First-principles data

With GW (G0W0 from PBEsol), we obtain for CsKCl2 (space group R-3m) (at 2 GPa) a calculated Eg of 7.86 eV.